Simulation summary

Within DFT-LDA, Bi₆O₃GeS₅ [Cm, no. 8] (distant pair) (remark: doubtful: it includes the strain energy of another functional's geometry) is found to have an energy of the pair relative to the two isolated defects of -1.138 eV.

A Be-for-Cu substitution (Be_Cu) (site 1 of 2) in Cu₃Nb₂O₈ [P1̄, no. 2] (site fraction 1/6) was studied in SevenNet-l3i5 (machine-learned potential) (remark: not the ground state), where its ΔE_sub equals -3.4 eV.

the (112̄0) SrCaNiZn surface [R3m, no. 160] (t_film = 4.2 Å) was studied in r2SCAN+rVV10, where its surface energy σ equals 0.7 J m-2.

Within PBE0, a neutral vacant Au site (Va_Au) in RbKAuP [Amm2, no. 38] (supercell of 32 atoms) (remark: doubtful) is found to have a calculated maximum gap around the Fermi energy of 1.205 eV and a calculated gap between the highest occupied and lowest unoccupied levels of 1.205 eV.

Within r²SCAN, a neutral vacant Nb site (Va_Nb) (site 1 of 2) in Nb₄ZnAlC₂ [P6̄m2, no. 187] (32-atom supercell, elemental reference states) is found to have a ΔE_f of 3.9 eV.

The (010) surface of SrSiO3 [Pna21] (5.6 Å film) was studied in HLE17, where its ionisation energy equals 6.6 eV.

Cu₂Al₅ [R3̄m, no. 166] was studied in HSE, where its DOS near E_F (about ±0.4 eV) equals 0.291 states/eV per atom.

A Bi-for-Se substitution (Bi_Se) in a sheet of NbWS₃Se (site fraction 1/6) was studied in HSE (remark: doubtful), where its vacuum work function equals 6.0 eV.

A neutral vacant Bi site (Va_Bi) in CaAuBi [R3̄m, no. 166] (24-atom supercell, elemental reference states) was studied in PET-OMAD-S (machine-learned potential), where its ΔE_f equals 1.7 eV.

Within SevenNet-0 (machine-learned potential), NaLiZnSe₂ [C2/m, no. 12] is found to have a formation energy per atom of -1.0 eV atom⁻¹.

Within r²SCAN, Fe substituting for Ni in Ti2NiB2 [P4/mbm] (1 in 8) is found to have a ΔE_sub of 0.3 eV.

La₃FeAu [C2/m, no. 12] was studied in WC, where its magnetic moment equals 0.3 μB per atom.